According to HSE06+D3(BJ), Hf2ZrTiS4Se4 (P1) (remark: doubtful: the cell and its end members may not have kept one structure) has an energy relative to the composition-weighted average of HfZrS2Se2 and HfTiS2Se2 in their Cm forms of 5.428 meV/atom.